First-principles data

Task: estimate the RPBE result for L10 TiGa (remark: not checked against measurements).
Answer: product of bulk resistivity and electron mean free path for current along a, with constant mean free path 8.87 ×10⁻¹⁶ Ω m², (ρ₀λ)_c, constant mean free path 12.6 ×10⁻¹⁶ Ω m² and (ρ₀λ)_avg, average over transport directions, constant mean free path 9.85 ×10⁻¹⁶ Ω m²